r2SCAN molecular dynamics predicts that one impact of a neutral 25 eV Ar atom on initially bare W(110) after adding 7.1 Cl per nm² (incident along the normal, aimed at a point 0.1 Å from the highest atom, which is Cl, on a line that passes 0.08 Å from Cl 1.9 Å above the top and 1.30 Å from W 0.1 Å below the top, slab at 0 K, depths below the host's highest atom, negative above it) (remark: one trajectory, not a mean) has a slab kinetic energy at 78.7 fs of 14.39 eV, a slab kinetic energy at 104.5 fs of 9.29 eV, a slab kinetic energy at 125.9 fs of 8.14 eV, a slab kinetic energy at 148.3 fs of 7.15 eV, a slab kinetic energy at 170.6 fs of 7.57 eV and a slab kinetic energy at 192.9 fs of 9.34 eV.

PBEsol on rescaled r2SCAN geometries gives B trapped at a vacancy of Si in CoSi2 (space group Fm-3m) (B next to 4 Co and 3 Si, including the vacancy's formation, B taken from α-rhombohedral B, removed Si referred to the pure element) (remark: not checked against measurements) a solution energy E$_{sol}$ excluding zero-point energy of 1.93 eV.

ωB97M-V/SMD//B3LYP-D4 gives the aqueous cleavage of the Si-Br bond of Si(SiH3)3-Br (a cluster model of silicon after a halogen's etch) by HO2⁻ (keeping its O-O bond) (3 additional explicit water molecules, 1 M etchant, associative mechanism) (remark: this method missed its lab check; no saddle was found, so a constrained structure stands in for it) a ΔE$_{elec}$ of TS1 (Si-O formation) vs. separated reactants of -29.5 kJ mol⁻¹ and a second-step (Si–Br bond scission) transition-state electronic energy relative to the reactants at infinite separation of -131.7 kJ mol⁻¹.

r2SCAN+rVV10 gives (111)-oriented polar orthorhombic ZrO$_2$ (space group Pca2_1) between short-circuited (0001)-oriented ruthenium electrodes (6 cation planes thick, hcp Ru strained to fit the film, abrupt single-domain model, polarization counted from cubic fluorite, with 1 O removed for each outermost cation at its top interface, polarized away from the top interface) (remark: not checked against measurements; includes any change in the interface's reconstruction) an energy of the oxygen-poor interface relative to the stoichiometric one (uncorrected, chemical potential set by O$_2$ at 0 K) of 4.15 eV per O removed.

HSE06 gives the Cl-for-O substitution in amorphous In-Ga oxide with 1 In to every 5 Ga (at an O site with original Ga–O bond lengths of 1.87, 1.91 and 1.92 Å, E$_F$ at the CBM, referenced to ½Cl$_2$ and ½O$_2$) (remark: a learned potential made the glass; not checked against measurements; one site in one model; includes a lasting rearrangement of the glass) a formation energy of the defect in the +1 charge state of 2.14 eV.

r2SCAN + one-dimensional multiphonon theory with HSE06 coupling gives the H$_{i}$-C$_{O}$ complex in α-Al$_2$O$_3$ (M$_{tot}$ = 1 μ_B at q = 0, M$_{tot}$ = 0 μ_B at q = -1) (remark: such values missed their lab check badly, and real capture can be far faster) a direct multiphonon-emission cross section for conduction-band electron capture at 300 K, q = 0 of 1.2e-24 cm².

r2SCAN predicts that an O atom (bonded to 3 Ga; 2.83 Å from the defect) at an O vacancy (charge 0; the missing O was bonded to 3 Ga; nearest metals Ga at 1.6 Å, Ga at 1.7 Å, Ga at 2.3 Å, Ga at 3.2 Å and Ga at 3.3 Å) in amorphous Ga-Zn mixed oxide with a molar Ga-to-Zn ratio of 5:1 (remark: not checked against measurements; a learned potential made the glass; includes a lasting rearrangement of the glass; with the core hole its sign may differ) has an initial-state oxygen 1s core-electron binding energy minus its mean value in the film without defects of 0.34 eV and an initial-state chemical shift of the O 1s XPS binding energy from the same atom's defect-free value of -0.06 eV.

rev-vdW-DF2 predicts that the band of the C-H stretch of CH3 bonded to N (the higher in wavenumber of 2 such; 2 modes per cell) at the reacting site before the step NMe2* → MeN=CH2* + H* (earlier: NMe2 is adsorbed alone) on bare (110)-oriented Mo (in-plane cell area of 1.1 nm²) (remark: such values missed their lab check in r2SCAN+rVV10) has a harmonic band position averaged over modes with intensities as weights of 2897 cm-1.